First-principles data

Compound, Case, Theory, Remark, Outward kinetic energy left to the SiF once it has escaped (estimated after a recoil of 23.94 eV) [eV]
"α-quartz SiO2(0001), initially bare and closed by siloxane bridges, with 0.7 HF per nm² added", "recoil ejection of SiF from the surface, kick along the outward normal to the group SiF as a whole, which has 3 Si-O bonds to the surface and whose Si lies 1.52 Å below the highest atom, 1.44 nm² cell at 0 K", r²SCAN molecular dynamics, not checked against measurements, 2.41